Simulation summary

Calculations on zinc-blende VN (space group F-43m) with DFT (PBE) (remark: not the ground state; doubtful) yield a formation energy of -0.86 eV/atom. Experimentally, VN (Fm-3m) has a formation enthalpy of -52 kcal/mol (298 K). With PET-OMat-S (machine-learned potential), we obtain for GdHgPb (space group P63/mmc) a formation energy of -0.34 eV/atom.